Simulation summary

We ran HISS on a substitutional silicon defect (Si_C) near the SiO2-on-SiC interface (4H polytype, (1-100) plane) (at a depth of 0.2 Å in amorphous SiO2 from interface 2, with 1 O and 3 Si nearest neighbors) (remark: one site in one model; its depth differs with its charge; the same calculation in HSE06 missed its lab check) and found that its effective correlation energy U (charge +1) is 0.44 eV and its effective correlation energy U (charge 0) is 3.31 eV.

We ran LAK on r2SCAN geometries on an O atom (bonded to 2 In and 2 Ga; to 2 In and 1 Ga without the defect; 3.44 Å from the defect) at interstitial H (charge +1; as a hydroxyl; nearest metals Zn at 2.3 Å, In at 2.6 Å, In at 2.6 Å, In at 2.6 Å and In at 3.0 Å) in amorphous In-Ga-Zn oxide (In:Ga:Zn = 3:1:1) (remark: such values missed their lab check; a learned potential made the glass; the structure isn't a minimum in HSE06; includes a lasting rearrangement of the glass) and found that its quadrupole coupling C_Q of ¹⁷O is -3.67 MHz.